SbH₄I (P4/nmm) / r²SCAN+D3(BJ) / bulk elastic modulus 16 GPa
Ba₂CaRuO₆ (Fm3̄m) / OFR2 (remark: not the ground state) / V/N 14.3 Å^3/atom
Cu₂InO₄ (I4₁/a), neutral indium vacancy defect, 28 atoms per supercell / DFT-PBEsol / density of states within about 0.4 eV of the Fermi energy 0.272 states/eV per atom / net spin magnetization integrated over the cell 0.000 μB / maximum spin magnetic moment on a single atom 0.000 μB
Pb₂TiSnO₆ (P4/mmm) / DFT (r2SCAN) / ΔHf -2.07 eV/atom
Na2Li2HfO4 (C2/m), (001) surface, 12.2 Å film / DFT-PBEsol (remark: doubtful: two programs disagree under PBEsol) / CBM depth below vacuum 1.09 eV
InSe₂ (C2/m), two-dimensional (2D) nanosheet, 2-layer slab / DFT (LDA) / valence band maximum below the vacuum level 5.53 eV
RbSb (P2₁2₁2₁), tin atom occupying an antimony lattice site (7-fold site), 1 out of 16 / SCAN0 / calculated largest eigenvalue gap in the neighborhood of the Fermi level 1.435 eV / calculated highest occupied to lowest unoccupied eigenvalue gap 1.435 eV / net spin magnetization integrated over the cell 1 μB / maximum spin magnetic moment on a single atom 0.246 μB [experimental value: undoped RbSb (P212121): band gap = 0.88 eV]
Ti₂Ag (I4/mmm), gallium atom occupying a titanium lattice site, 1 out of 18 / DFT-PBEsol / substitutional energy -0.55 eV
ZrTa₅Ru₈Ga₂ (P2/m) / DFT-PBEsol / density of states within about 0.4 eV of the Fermi energy 0.697 states/eV per atom / enthalpy of mixing ΔH_mix from the R3̄m end members Zr₃Ru₄Ga and Ta₃Ru₄Ga -5.334 meV per atom
antifluorite Mg₂C / PET-OMAD-S (machine-learned potential) / V/N 13.3 Å^3/atom
CsK₂Cl₃ (Immm), (010) facet, 9.8 Å thick / vdW-DF-C09 (remark: doubtful: it includes the strain energy of another functional's geometry) / γ_surf 0.23 J m-2
nevskite (BiSe), niobium atom occupying a bismuth lattice site (site 1 of 3), 1 out of 18 / DFT (LDA) (remark: doubtful: the moment doesn't fit the electron count, so bands are partly filled on this k-mesh) / calculated highest occupied to lowest unoccupied eigenvalue gap 0.000 eV
Co₄Se₅S₃ (R3) / DFT-PBEsol / V/N 14.7 Å^3/atom
WAlO4 (C2/m), Hf substituting for Al, 1 in 6 / DFT (r2SCAN) (remark: doubtful: the cell's symmetry or starting geometry may have kept it from a lower structure) / substitutional energy 0.36 eV
VAlO3 (P21/m), (100) surface, 9.8 Å film / vdW-DF2 (remark: not the ground state) / CBM depth below vacuum 4.67 eV
YbNi₄Au (F4̄3m), neutral nickel vacancy defect, 24-atom cell, μi = μi(pure element) / mBEEF (remark: doubtful: it includes the strain energy of another functional's geometry) / energy of formation 0.91 eV
Cs₂PdSe₂ (Immm) / DFT-PBEsol / V/N 31.1 Å^3/atom
MgSO₄ (F4̄3m) / hybrid DFT (HSE06) / onset energy of strong light absorption (abs. coeff. 10/μm) 9.907 eV / optical reflectance for 589 nm light 2.232 % / index of refraction at 589 nm 1.351 / extinction coefficient at 589 nm 0.000 / index of refraction at 193 nm 1.424 / extinction coefficient at 193 nm 0.000 [experimental value: MgSO4 (phase not stated): refractive index = 1.56 (293 K)]
CaMnRuSi₂ (I4̄m2), gallium atom occupying a silicon lattice site, 1 out of 10 / DFT (r2SCAN) / density of states within about 0.4 eV of the Fermi energy 0.485 states/eV per atom / spin polarization near the Fermi level -15.87 % / net spin magnetization integrated over the cell 14.02 μB / maximum spin magnetic moment on a single atom 3.303 μB
EuHgPb (P63mc), (10-10) surface, 17.2 Å film / DFT-PBEsol / mean distance to the closest neighbouring atom 3.068 Å / distance between the top and bottom atomic planes of the slab 16.14 Å / separation of the closest pair of atoms 2.937 Å
CoPdNi2 (P4/mmm), (110) surface, 3.6 Å film / HSE12s / calculated energy gap 0.00 eV
Nb₂MnIr₃ (P2/m) / DFT (r2SCAN) / V/N 15.2 Å^3/atom
La₃RhAl₃Ge₂ (P6̄2m), (101̄0) facet, 6.2 Å thick / r²SCAN+D3(BJ)-ATM+SOC (remark: doubtful) / density of states within about 0.2 eV of the Fermi energy 0.578 states/eV per atom
TaVO₅ (P4/n), (100) facet, 13.6 Å thick / DFT-PBEsol / γ_surf 0.72 J m-2
PdAl4Si (R-3m) / hybrid DFT (HSE06) (remark: doubtful: it includes the strain energy of another functional's geometry) / ΔHf -0.35 eV/atom
inverse perovskite Sc₃InN, cadmium atom occupying an indium lattice site, 1 out of 7 / hybrid DFT (HSE06) / density of states within about 0.4 eV of the Fermi energy 0.370 states/eV per atom
CdZn₂SSe₂ (I4̄m2), bismuth atom occupying a selenium lattice site, 1 out of 10 / DFT (r2SCAN) / a-axis lattice constant 4.030 Å / unit-cell parameter c 17.69 Å / average bond length at the dopant site (4 nearest neighbors) 2.726 Å / relative change in volume per atom 2.013 %
SrCuP (P6̄m2), neutral helium interstitial defect, 24 atoms per supercell / hybrid DFT (HSE06) / density of states within about 0.4 eV of the Fermi energy 0.086 states/eV per atom
SnGe₁₁Si₄ (P1) / TASK / calculated largest eigenvalue gap in the neighborhood of the Fermi level 0.593 eV / calculated highest occupied to lowest unoccupied eigenvalue gap 0.593 eV
Sr₇Bi₃O₂ (I4/mmm), neutral bismuth on the strontium site (site 3 of 3), 24 atoms per supercell / DFT-PBEsol / density of states within about 0.4 eV of the Fermi energy 0.232 states/eV per atom
cotunnite HfO₂, (010) facet, 8.2 Å thick / DFT (r2SCAN) / CBM depth below vacuum 3.02 eV [experimental value: HfO2 (phase not stated): electron affinity = 2.7 eV]
TaNb₅Ru₆ (Immm), (010) facet, 10.3 Å thick / hybrid DFT (HSE06) (remark: doubtful: it includes the strain energy of another functional's geometry) / γ_surf 2.80 J m-2